First-principles data

compound; system; method; remark; contrib. of named motion to band [%]
α-cristobalite SiO2(101) slab bearing 4.9 NH2 per square nanometer of surface; band of the bend of NH bonded to Hf and Si (one mode per cell) at the reacting site after the step N-H* + HfCl4 → N-HfCl3* + HCl, cell area 1.6 nm²; r²SCAN+rVV10; "one of several forms of this termination; the product may have lower forms"; 78
NH2/H-terminated Si(100)-(2×1) (one of each per dimer, all NH2 on the same side of the dimer row); "band of the wag of NH2 bonded to Si (mixed with the Si-N stretch of NH2 bonded to Si; 4 modes per cell), cell area 1.2 nm²"; r²SCAN+rVV10; -; 68